DFT results

Compound & Space group & Theory & Absorption threshold for vertical transitions at α = 1 μm⁻¹ [eV] & Calculated onset energy in excess of the band gap E$_{g}$ [eV] & Absorption threshold for vertical transitions at α = 10 μm⁻¹ [eV] & Direct absorption coefficient at 589 nm [per μm] & Photovoltaic efficiency limit of a 0.5 μm film from direct optical transitions [%] \\
\hline
RbLi2AsI6 & R-3 & r²SCAN+rVV10 shifted to the HSE06 gap & 3.40 & 0.05 & 3.41 & 0.00 & 1.7 \\
C$_{12}$H$_{28}$Cs$_{2}$MgN$_{12}$O$_{22}$ & P-1 & r²SCAN+rVV10 shifted to the HSE06 gap & 6.18 & 0.12 & 6.26 & 0.00 & 0.0 \\